Calculated properties

crystal & space group & system & method & remark & γ$_{surf}$ [J/m²] \\
\hline
hexagonal caesium magnesium chloride(21$\bar{3}$0) surface & P6$_3$/mmc, hexagonal & - & r2SCAN meta-GGA & - & 0.18 \\
BaZnPF & P4/nmm & (100) surface & r2SCAN meta-GGA & - & 0.68 \\
ordered Sr$_{0.5}$Ca$_{0.5}$O$_2$(100) surface & C2/m, monoclinic & - & r2SCAN meta-GGA & - & 0.27 \\
hafnium titanium nitride HfTi$_5$N$_5$ & Cm, monoclinic & (10$\bar{1}$) surface plane & r2SCAN meta-GGA & - & 1.70 \\
manganese gallium silicide Mn$_5$Ga$_2$Si & I4/mmm, tetragonal & (112) surface plane & r2SCAN meta-GGA & - & 1.58 \\
zirconium niobium carbide Zr$_3$NbC$_4$ & R$\bar{3}$m, rhombohedral & (01$\bar{1}$8) surface plane & r2SCAN meta-GGA & - & 1.58 \\
PrPd2Si(011) surface & Pnma & - & r2SCAN meta-GGA & - & 1.17 \\
lithium magnesium hydride LiMgH$_3$ & R3c, rhombohedral & (10$\bar{1}$4) surface plane & r2SCAN meta-GGA & - & 0.73 \\
C4H4N2 & Pnnm & (011) surface & r²SCAN+rVV10 & - & 0.13 \\
ordered CdTe$_{0.2}$S$_{0.8}$(310) surface & I$\bar{4}$, tetragonal & - & r²SCAN+rVV10 & - & 0.65 \\
Zn$_2$SiO$_5$(101) surface & Imm2, orthorhombic & - & r²SCAN+rVV10 & - & 0.82 \\
tin selenide Sn$_5$Se$_6$ & C2/m, monoclinic & (110) surface plane & r2SCAN meta-GGA & - & 0.14 \\
ATH (Al(OH)$_3$) & P2$_1$2$_1$2$_1$, orthorhombic & (101) surface plane & r²SCAN+rVV10 & - & 1.13 \\
FeCo$_3$Ni$_3$ intermetallic & I4mm, tetragonal & (105) surface plane & r2SCAN meta-GGA & - & 2.45 \\
Ca$_2$BiO$_2$(AsO$_4$) & Cmc2$_1$, orthorhombic & (130) surface plane & r2SCAN meta-GGA & - & 0.62 \\
titanium tin oxide Ti$_2$Sn$_3$O$_{10}$ & Cmm2, orthorhombic & (100) surface plane & r2SCAN meta-GGA & - & 1.05 \\
barium hafnium titanium oxide Ba$_8$HfTi$_7$O$_{24}$ & I4mm, tetragonal & (101) surface plane & r2SCAN meta-GGA & - & 1.30 \\
CrGeSbO$_6$(201) surface & P$\bar{4}$2$_1$m, tetragonal & - & r²SCAN+U & - & 1.15 \\
CaGeN(210) surface & P4/nmm, tetragonal & - & r2SCAN meta-GGA & - & 0.72 \\
Mg$_2$RhCu$_3$ intermetallic & R$\bar{3}$m, rhombohedral & (11$\bar{2}$3) surface plane & r2SCAN meta-GGA & - & 1.49 \\
Ca$_3$SiBr$_2$(001) surface & Immm, orthorhombic & - & r2SCAN meta-GGA & - & 0.22 \\
Cu2ZnSiTe4 & I-4 & (102) surface & r²SCAN+rVV10 & - & 0.57 \\
calcium bismuth vanadium oxide CaBi$_6$V$_4$O$_{20}$ & P$\bar{1}$, triclinic & ($\bar{2}$11) surface plane & r2SCAN meta-GGA & perhaps lowered by a distortion & 0.48 \\
MnNi$_3$Ga intermetallic & Immm, orthorhombic & (411) surface plane & r2SCAN meta-GGA & - & 2.10 \\
strontium orthoplumbate (Sr$_2$PbO$_4$) & Pbam, orthorhombic & (101) surface plane & r²SCAN+rVV10 & - & 1.01 \\
lithium zinc gallium selenide LiZn$_2$GaSe$_4$ & I$\bar{4}$2m, tetragonal & (110) surface plane & r2SCAN meta-GGA & - & 0.44 \\
V$_7$W intermetallic & R$\bar{3}$m, rhombohedral & (01$\bar{1}$2) surface plane & r2SCAN meta-GGA & - & 2.57 \\
Rb$_3$Hg$_4$Bi$_2$ intermetallic & C2/m, monoclinic & (20$\bar{1}$) surface plane & r²SCAN+rVV10 & - & 0.48 \\
CaLa2S4 & I-42d & (100) surface, another cut & r2SCAN meta-GGA & may be polar & 1.00 \\
Ti3CO2 & Fddd & (010) surface & r2SCAN meta-GGA & - & 1.48 \\
scandium sesquiselenide (Sc$_2$Se$_3$) & Fddd, orthorhombic & (013) surface plane & r²SCAN+rVV10 & - & 0.62 \\
MoSi2-type Ti2Pd & I4/mmm & (103) surface & r2SCAN meta-GGA & - & 1.92 \\